First-principles data

DFT-PBEsol gives an isolated Co adatom on Ti(0001) under 3% biaxial compressive strain (remark: probably depends on the cell's size; the program warned about an electronic state; functionals disagree on its spin; the clean slab's structure differs between functionals) a nearest Ti neighbor distance at the minimum-energy binding site of 2.26 Å, a vertical distance above the outermost atom of the clean surface, at the minimum-energy site of 1.14 Å and an absolute value of the Hirshfeld-projected spin moment on the adatom, most stable site of 0.00 μB.